## Ge(100)-(2×1), with one H on each dimer atom, reaction Ge-H* + SiMe3(NMe2) → Ge-NMe2* + SiHMe3 (ligand's swap with surface hydrogen), 1.28 nm² cell
r2SCAN+rVV10 results
interatomic distance of the newly created Ge-N bond in the reaction product: 1.86 Å

## amorphous Si$_3$N$_4$ with 4.3 NH$_2$ and 4.3 NH per 100 Å² of surface, reaction N-H* + Ge2H6 → N-GeH2(GeH3)* + H2, 1.16 nm² cell
r2SCAN+rVV10 results
remark: its edge-sharing tetrahedra may be unusually reactive; one patch of a glass that a learned potential made; the slab has a lower form
interatomic distance across the newly formed Ge–N bond in the relaxed product: 1.84 Å